Calculated properties

InSb / BEEF-vdW / longitudinal sound velocity: 3.33 km s⁻¹ / speed of sound (shear): 1.87 km s⁻¹ / Debye temperature: 183 K; vs experiment: longitudinal speed of sound = 3.8 km/s, transverse speed of sound = 1.91 km/s (293 K), Debye temperature = 200 K (calorimetric, limit at 0 K)
Rh (space group Fm-3m) / MS2 / longitudinal sound velocity: 6.48 km s⁻¹ / speed of sound (shear): 3.72 km s⁻¹ / Debye temperature: 514 K; vs experiment: longitudinal speed of sound = 6194 m/s (fcc), transverse speed of sound = 3465 m/s (polycrystal, 293 K), Debye temperature = 480 K (0 K)
roquesite (CuInS2) / SCAN / longitudinal sound velocity: 4.84 km s⁻¹ / speed of sound (shear): 2.43 km s⁻¹ / Debye temperature: 290 K; vs experiment: Debye temperature = 273 K (roquesite, extrapolated to 0 K)
rutile MnF2 (space group P42/mnm, no. 136) / PBEsol / longitudinal sound velocity: 5.72 km s⁻¹ / speed of sound (shear): 2.62 km s⁻¹ / Debye temperature: 365 K; vs experiment: longitudinal speed of sound = 5.777 km/s (rutile, 298 K, isotropic Hill average from single-crystal elastic constants, ultrasonic pulse), transverse speed of sound = 2.802 km/s (rutile, 298 K, isotropic Hill average from single-crystal elastic constants, ultrasonic pulse), Debye temperature = 367 K (rutile, from elastic constants)